formula & symmetry & case & functional & result \\
\hline
Pt4AgPdSi2 & Cm & - & DFT (PBEsol) & electronic DOS in a window of about ±0.2 eV centered on the Fermi energy 0.365 states/eV per atom \\
NaCuGa2Te4 & I-42m & - & HSE06 hybrid DFT & theoretical smallest direct gap 0.713 eV \\
IrMo$_2$Pt$_5$ & Amm2, #38 & -1% biaxial strain in the (001) plane & DFT-LDA & electronic DOS in a window of about ±0.2 eV centered on the Fermi energy 0.838 states/eV per atom \\
AgIn$_6$NiPd$_4$ & I4/mmm, #139 & - & SevenNet-0 (machine-learned potential) & heat of formation -0.34 eV/atom \\